With transition-state theory on r²SCAN+rVV10, we obtain for the reaction Si-O + H2 → Si-H + H-O of one molecule with one Si-O bond in amorphous La2Si2O7 (at one 1.63 Å bond picked for a low transition state, with the attacked Si bonded to 4 O, and the leaving O to 1 Si and 2 La at angles of 99° and 124° to the bond) (remark: not checked against measurements; a learned potential made the glass; other bonds change too; may be several orders of magnitude too high; the search is unsure in glasses with a metal; the highest of 2 saddles; includes the molecule's move from another atom, where it may react more easily; rough, as the saddle's unstable mode wasn't resolved; a higher saddle may lie on the way; no tunnelling or back reaction) a log10 rate coefficient (s⁻¹, molecule already at the bond, 25 °C) of -0.7.
Calculations on a SiH₃N(CH₃)₂ adsorbate on Si-terminated NiSi₂(111) bearing 8.7 Cl atoms nm⁻² (1.15 nm² cell) with r²SCAN+rVV10//rev-vdW-DF2 (remark: the same calculation in rev-vdW-DF2 missed its lab check on clean surfaces; the surface itself rearranges) yield a binding energy to the surface (negative if bound) of -0.38 eV.
With r²SCAN, we obtain for interstitial C at the Σ5 (310)[001] symmetric tilt grain boundary in bcc Mo (one C atom per 0.31 nm² of boundary, pulled along its normal at 0 K with the lateral lattice held, 52-site bicrystal 5.2 Å across at its narrowest with boundaries 13 Å apart, strain counted from the clean bicrystal's length, tension positive) (remark: not fully relaxed) a normal stress under 15% tensile strain of 22.9 GPa.
Calculations on an ordered monolayer of the amine C12H27N (R-NH2 → RNH2*, R = dodecyl) on bare rutile TiO2(110) with r²SCAN+rVV10 on rev-vdW-DF2 geometries (remark: not checked against measurements; sensitive to the slab's thickness; a small difference, which magnifies errors; at one density or more, not every molecule is bonded to the surface) yield a reaction energy ΔE_r per molecule inserted into the monolayer (from 3.49 to 5.23 molecules/nm², negative if downhill) of -1.4 eV.
Calculations on a H interstitial defect neighboring Ti incorporated on the Al sublattice (Hᵢ–Ti_Al) in aluminum nitride (charge -2, spin 1, about Cs symmetry, nucleus: Al with 4 N at 1.85 to 1.90 Å, 3.13 Å from the atom with the most spin) with HSE (remark: the isotropic part lacks core polarization) yield a ²⁷Al Fermi contact coupling A_iso of 7.40 MHz and a ²⁷Al dipolar hyperfine coupling b (A_∥ = a_iso + 2b) of 0.37 MHz.
Calculations on an In atom (bonded to 6 O; 3.68 Å from the defect) at an O vacancy with one H 4.3 Å away (charge -1; as H on metal; the missing O was bonded to 1 In and 2 Ga; the metals nearest to the vacant site are Ga at 1.6 Å, Ga at 1.7 Å, In at 1.8 Å, Ga at 2.7 Å and Ga at 4.2 Å) in amorphous In-Ga oxide (In:Ga = 1:1) with LAK on r²SCAN geometries (remark: such values missed their lab check, which had only other elements; a learned potential made the glass; metals trap two of the electrons, and in HSE06 such forms are almost never as stable as charge +1) yield a ¹¹⁵In C_Q of 186 MHz.
With PBE0-D3(BJ)/SMD//B3LYP-D4, we obtain for neutral Ti–O bond hydrolysis in Ti(OH)₃–OTi(OH)₃ (TiO₂ cluster model) in water (1 further explicit water, in pure water, hydrolysis) (remark: this method missed its lab check; the change with temperature is unreliable; the metal has fewer neighbors than in many solids, so may react far more easily than its film; the metal may hold too few waters; ωB97M-V's barriers on metals are below measured ones; forms with a further bridge, which can be much lower, were left out) a lg(k/s⁻¹) per bond from Eyring theory in pure H2O at 80 °C of 4.2 and a lg(k/s⁻¹) per bond from Eyring theory in pure H2O at 160 °C of 4.3.
With HISS, we obtain for interstitial H near the interface of SiO2 on 4H-SiC(1-100) (5.6 Å into the amorphous SiO2 from interface 2, bonded to 1 O at charge +1, bonded to 1 O at charge -1) (remark: one site in one model; a metastable level in HSE06; the H stays a proton, with its electrons on the stack's own atoms; the same calculation in HSE06 missed its lab check) a Fermi level above the 4H-SiC VBM at which charge states +1 and 0 have equal formation energy of 3.23 eV.
With PBEsol + Kubo-Greenwood, we obtain for a-Ta₆₀Al₁₅C₂₅ (melt-quenched, atoms at rest) (remark: the same calculation in r2SCAN missed its lab check on glasses; a learned potential made the glass) a residual resistivity ρ_0 of 186 micro-ohm cm.
Calculations on the reaction O-Sn(OMe)3* + H2O → O-Sn(OH)(OMe)2* + MeOH (co-reactant's ligand exchange; following O-H* + Sn(OMe)4 → O-Sn(OMe)3* + MeOH; the grafted Sn is bonded to one O and one OH of the surface) on hydroxylated α-cristobalite SiO₂(101) (single silanols, 4.9 OH/nm²) (1.63 nm² cell) with RPBE//r²SCAN+rVV10 (remark: not checked against measurements) yield a ΔE_ads of the pre-reaction complex (negative when bound) of -0.33 eV, a reaction energy after byproduct desorption, relative to the separated reactants of 0.07 eV, an overall reaction energy at the most favourable site found (isolated reactants → isolated products) of -0.23 eV, a net energy change for adsorption plus surface reaction, starting from separated reactants and excluding product desorption of -0.20 eV and a ΔE for desorption of the volatile product of 0.27 eV.
With rev-vdW-DF2, we obtain for an ordered monolayer of the phosphonic acid C18H39O3P (R-PO(OH)2 → RPO3H* + ½ H2, R = octadecyl) on bare W(110) (remark: this kind of calculation missed its lab check) a grafting density giving the lowest per-molecule energy (of 3.54, 4.04 and 4.72) of 4.72 molecules/nm².
With PBEsol on HSE06 geometries, we obtain for Zr incorporated on the La sublattice neighboring F incorporated on the O sublattice (Zr_La–F_O) in hexagonal lanthanum(III) oxide (charge -1, spin 1/2, on the O site with 6 La at a mean 2.73 Å, about C1 symmetry) (remark: the cell is far too small for this state) a net unpaired spin on all fluorine atoms combined of 0.00 electrons, a net unpaired spin on all lanthanum atoms combined of 0.58 electrons, a net unpaired spin on all oxygen atoms combined of 0.41 electrons and a net unpaired spin on all zirconium atoms combined of 0.01 electrons.